Calculated properties

Compound & Space group & System & Functional & Remark & Result \\
\hline
interstitial H in the subsurface of Al-terminated θ-CuAl$_{2}$(001) & - & 7 H* per cell, areal density 9.6 nm⁻², weakest-binding one moved to its minimum-energy site in the first 2.15 Å under the surface, other H* staying adsorbed & RPBE on rescaled rev-vdW-DF2 geometries & the same calculation in rev-vdW-DF2 missed its lab check on pure metals & energy relative to the H adatom 0.32 eV \\
InMe3 adsorbed on bare α-quartz SiO2(0001), closed by siloxane bridges & - & undissociated, 0.70 molecules/nm² & ωB97M-V//r2SCAN+rVV10 & not checked against measurements & adsorption energy (negative if bound) -0.58 eV \\
Br–W pair (neutral atoms, isolated) & - & lowest-energy electronic state found & scalar-relativistic r2SCAN & - & splitting between the two lowest-energy electron configurations found (R = 1 Å) 0.44 eV; splitting between the two lowest-energy electron configurations found (R = 1.2 Å) 0.40 eV; splitting between the two lowest-energy electron configurations found (R = 1.3 Å) 0.95 eV; splitting between the two lowest-energy electron configurations found (R = 1.4 Å) 0.45 eV; splitting between the two lowest-energy electron configurations found (R = 1.5 Å) 0.03 eV; splitting between the two lowest-energy electron configurations found (R = 1.6 Å) 0.31 eV \\
interstitial O in amorphous InGaZnO4 & - & at a site where it rests at charge 0 as a peroxide ion, with O bonded to Ga at 1.94 Å, Ga at 2.32 Å, and O bonded to Ga at 1.89 Å, Zn at 2.27 Å, Zn at 2.36 Å & DD-PBE0 & a learned potential made the glass; not checked against measurements, and a related check on crystals missed; a single hole may be bound too weakly; one site in one model & effective correlation energy U_eff -1.18 eV \\
Fe–Kr pair (neutral atoms, isolated) & - & ΔE = E$_{pair}$ − ΣE_atom, lowest electronic state identified & scalar-relativistic LDA & not checked against measurements & pair interaction energy at an interatomic distance of 1.2 Å 43.94 eV; pair interaction energy at an interatomic distance of 1.3 Å 28.37 eV; pair interaction energy at an interatomic distance of 1.4 Å 18.14 eV; pair interaction energy at an interatomic distance of 1.5 Å 11.53 eV; pair interaction energy at an interatomic distance of 1.6 Å 7.279 eV; pair interaction energy at an interatomic distance of 1.8 Å 2.851 eV \\
m-phase Hf$_{0.75}$Zr$_{0.25}$O$_{2}$ (P21/c), uncompensated V_O site fraction 1.56% & - & zero external stress, random alloy modelled by one Hf$_{24}$Zr$_{8}$O$_{63}$ SQS & HSE06 on r2SCAN+rVV10 geometries & not checked against measurements & energy above the polar orthorhombic phase (Pca2_1) -61.1 meV per formula unit \\
diamond cubic Si & Fd$\bar{3}$m, #227 & arsenic substitutional neighboring the nitrogen interstitial (As$_{\mathrm{Si}}$–N$_{\mathrm{i}}$), charge 0, Cs symmetry, local vibrational mode: the 3rd highest of 3 & r²SCAN & - & vibrational frequency in the harmonic approximation 574 1/cm; harmonic vibrational frequency (64-site supercell, single k-point) 575 1/cm; harmonic wavenumber after ¹⁴N → ¹⁵N isotopic substitution at the defect N atom 571 1/cm; harmonic wavenumber for ²⁸Si → ³⁰Si substitution at a site 1.80 Å from the N atom of the defect 564 1/cm \\
clean α-Al$_{2}$O$_{3}$(0001) & - & N atom (bonded to 2 C and Zr, and to Al of the surface; one of 3 alike) of intact adsorbed Zr(NMe2)4, surface concentration Γ = 0.73 nm⁻² & HSE06 ΔSCF on r2SCAN+rVV10 geometries & not checked against measurements & change in N 1s binding energy from that of N bonded to 2 C and Zr in tetrakis(dimethylamino)zirconium vapour 0.85 eV \\
CH$_{2}$CHCH surface species on an MoSi$_{2}$(112) slab (tetragonal, Si-terminated) & - & - & rev-vdW-DF2 & - & shortest adsorbate-to-substrate C–Si bond distance 1.85 Å; shortest adsorbate-to-substrate C–Mo bond distance 2.44 Å; C–H bond length in the adsorbate 1.10 Å; length of the longest C-C bond within the adsorbed species 1.50 Å \\
clean (111) surface of copper & - & bis(ethylcyclopentadienyl)ruthenium adsorbed on a full inhibitor layer of 1-hexyne (bound by BuCCH → C6H9* + ½ H2; 6.1 per nm²), less one molecule per cell,, surface cell area 1.48 nm², p = 10 Pa & transition-state theory on rev-vdW-DF2//r2SCAN+rVV10 & not checked against measurements; with estimated vibrations & common logarithm of the fraction of sites occupied by the intact molecule at equilibrium at 250 °C, disregarding reactions -9.2 \\
Li_i in amorphous Ta$_{4}$N$_{5}$ & - & relaxed from the largest voids, site-averaged & r²SCAN & a learned potential made the glass & QTAIM charge of Li at the saddle point of the hop with the smallest migration barrier 0.86 e; V$_{B}$(Li) at the TS of the lowest-E$_{a}$ hop 2.9 Å^3; magnetic moment of Li at the saddle point of the lowest-barrier hop 0.0 Bohr magnetons; nearest-neighbor distance of Li at the saddle point of the lowest-barrier hop 1.92 Å \\
polar orthorhombic (Pca21) HfO2 & - & (001) film at -2% biaxial strain, single domain, axis 1 the long one and 3 along the polarization as counted from fluorite & GGA-PBEsol & not checked against measurements & C44 95 GPa; C55 105 GPa; C66 152 GPa \\
Ga vacancy in freestanding monolayer GaTe & - & - & dielectric-dependent range-separated hybrid r2SCAN & such values missed their lab check & E(2-/-) - E$_{VBM}$ 2.95 eV; E$_{CBM}$ - E(2-/-) -0.11 eV; vacuum-aligned ε(-1/-2) -3.14 eV \\
4H-SiC & - & carbon-on-silicon antisite neighboring the hydrogen interstitial (C$_{\mathrm{Si}}$–H$_{\mathrm{i}}$), Si_k site, net magnetic moment 1 μB when the charge is 0 and 0 μB when it is -1 & r²SCAN & - & ΔQ in the one-dimensional configuration coordinate diagram (0/-1) 0.98 amu^½ Å; ΔR$_{max}$ between charge states 0 and -1 0.34 Å \\
reaction Ta(CH3C(CH2)(CH3)N)(N(CH3)2)3* → Ta(N(CH3)2)3* + CH3C(CH2)(CH3)N* on Al-terminated Al3Ta(110) & - & - & optB88-vdW//rev-vdW-DF2 & the same calculation in rev-vdW-DF2 missed its lab check & E$_{a}$ from the adsorbed reactant 2.17 eV \\
gaseous Cu(acac)(PF3) & - & name: (acetylacetonato)(trifluorophosphine)copper & r2SCAN-D4//ωB97X-D3(BJ) & not checked against measurements & first adiabatic ionization energy 7.98 eV; AEA 0.36 eV; vertical electron detachment energy of the anion 2.82 eV \\